Calculated properties

Ni₂Si(100)/Y₂Ti₂O₇(100) stack / r2SCAN+rVV10 / minimum atom–atom distance between film and substrate: 1.66 Å / interfacial dipole: 0.85 eV
OsSi(100)/BaMg₂Sb₂(10-11) interface / r2SCAN+rVV10 with HSE06 band edges / valence band offset Ev(OsSi) − Ev(BaMg₂Sb₂): 0.29 eV / conduction band offset Ec(OsSi) − Ec(BaMg₂Sb₂): -0.08 eV
CuAlTe₂(110)/SrSiO₃(100) stack / r2SCAN+rVV10 / interfacial work of separation: 0.84 J/m2 / minimum atom–atom distance between film and substrate: 1.75 Å / interfacial dipole: 2.00 eV
Hf(0001)–HfO₂(111) (baddeleyite type) interface / r2SCAN+rVV10 / interfacial spacing d: 1.33 Å
Sn(100) contact to SnO monolayer / r2SCAN+rVV10 / rigid work of separation: 0.364 J/m2 / height of the monolayer above the substrate surface: 3.168 Å / work function Φ of the contact: 4.169 eV / vacuum-level shift ΔE_vac upon sheet adsorption: -0.223 eV
P-4m2 CdZnTe2(112) [zincblende (110)] on Fm-3m RbI(110) / r2SCAN+rVV10 / interfacial work of separation: 0.20 J/m2 / minimum atom–atom distance between film and substrate: 2.74 Å / interfacial dipole: 0.68 eV
In₀.₆₈₇₅Al₀.₃₁₂₅As₀.₆₈₇₅P₀.₃₁₂₅/InP heterostructure, pseudomorphic on InP(001) / HSE06 with spin–orbit coupling / conduction band offset Ec(InP) − Ec(In₀.₆₈₇₅Al₀.₃₁₂₅As₀.₆₈₇₅P₀.₃₁₂₅): -0.103 eV / valence band offset Ev(In₀.₆₈₇₅Al₀.₃₁₂₅As₀.₆₈₇₅P₀.₃₁₂₅) − Ev(InP): 0.179 eV / calculated band gap of In₀.₆₈₇₅Al₀.₃₁₂₅As₀.₆₈₇₅P₀.₃₁₂₅: 1.308 eV / calculated band gap of InP: 1.384 eV
PbSe(110)/NbO₂(100) stack / r2SCAN+rVV10 / interfacial work of separation: 0.67 J/m2 / minimum atom–atom distance between film and substrate: 2.40 Å / interfacial dipole: -0.11 eV
Al(111)–rhombohedral perovskite-structured LaAlO₃(10−14) interface / r2SCAN+rVV10 (remark: this method failed its lab check) / interfacial work of separation: 1.18 J/m2 / work of adhesion (lesser of the work of separation and twice the metal surface energy): 1.18 J/m2 / contact angle (CA): 82 °
P63mc CdS(11-20) on Pnma InSbS3(001) / r2SCAN+rVV10 with HSE06 band edges / valence band offset Ev(CdS) − Ev(InSbS₃): 0.05 eV / conduction band offset Ec(CdS) − Ec(InSbS₃): 0.09 eV
IrSi/Si(111) Schottky contact, with segregated Ge / r2SCAN / specific interfacial energy: 0.86 J/m2
Nb₂O₅(100) covered by In(101) / r2SCAN+rVV10 with HSE06 band edges (remark: this method failed a lab check: a barrier's change between two metals on one substrate) / φBn: 0.19 eV / φBp: 3.91 eV
Zn₀.₇₅Cd₀.₂₅O/ZnO heterostructure, pseudomorphic on ZnO(0001) / HSE06 with spin–orbit coupling / conduction band offset Ec(ZnO) − Ec(Cd₀.₂₅Zn₀.₇₅O): 0.550 eV / calculated band gap of Zn0.75Cd0.25O: 1.862 eV / calculated band gap of ZnO: 2.472 eV
cubic HfO₂(111) covered by Nb₃Te(111) / r2SCAN+rVV10 with HSE06 band edges (remark: this method failed a lab check: a barrier's change between two metals on one substrate) / φBn: 1.21 eV / φBp: 4.22 eV
Sn in place of Al or Ga at the interface of Al0.25Ga0.75N on GaN(0001), 2.85×10¹⁴ per cm² / r2SCAN / energy for Ga-site substitution in the Al₀.₂₅Ga₀.₇₅N interior with respect to the main interfacial site: 0.06 eV
Te(10-10)/LiBr(100) stack / r2SCAN+rVV10 / interfacial work of separation: 0.20 J/m2 / minimum atom–atom distance between film and substrate: 3.40 Å / interfacial dipole: 0.07 eV
NdSF(001)/InN(10-10) interface / r2SCAN+rVV10 with HSE06 band edges (remark: 4f levels left out) / valence band offset Ev(NdSF) − Ev(InN): 0.52 eV / conduction band offset Ec(NdSF) − Ec(InN): 1.89 eV
BaMg₂P₂(0001)/AlSb(111)B stack / r2SCAN+rVV10 / interfacial work of separation: 1.15 J/m2 / minimum atom–atom distance between film and substrate: 2.24 Å / interfacial dipole: -0.47 eV
AuGa₂/6H-SiC(0001) Schottky contact / r2SCAN with HSE06 band edges (remark: this method failed its lab check) / φBn: 1.05 eV / φBp: 1.86 eV
Cd(0001) on HfGeO4(001) (scheelite structure) / r2SCAN+rVV10 with HSE06 band edges / φBn: 1.21 eV
Ti4P3 on SiGe(001) / r2SCAN / specific interfacial energy: 1.19 J/m2
CuBS₂(103)/RuAl₂(111) stack / r2SCAN+rVV10 / interfacial work of separation: 1.49 J/m2 / minimum atom–atom distance between film and substrate: 2.45 Å / interfacial dipole: 0.13 eV
DyH₂(110)/Lu₂Ti₂O₇(110) stack / r2SCAN+rVV10 / minimum atom–atom distance between film and substrate: 1.95 Å / interfacial dipole: -1.46 eV
WSSe on PtSSe / r2SCAN+rVV10 / Eb: 16.16 meV Å⁻² / vdW gap width: 3.563 Å / interfacial dipole: -0.069 eV